{"compound": "Hg2SSe", "space_group": "Cm", "method": "PBEsol", "closest atom–atom distance [Å]": 2.556}
{"compound": "SnO2", "space_group": "P42/nmc", "system": "(100) surface, t_film = 14.4 Å", "method": "LDA", "electron affinity χ [eV]": 6.75, "measured": "SnO2 (P42/mnm): electron affinity = 4.9 eV"}
{"compound": "AuCu3Sn4", "space_group": "P-3m1", "system": "(10-10) surface, t_film = 7.4 Å", "method": "PBE", "workfunction [eV]": 4.18}
{"compound": "Mg2SSe", "space_group": "R3m", "system": "(11-20) surface, t_film = 4.1 Å", "method": "HSE06@PBE", "E_vac − E_VBM [eV]": 7.17}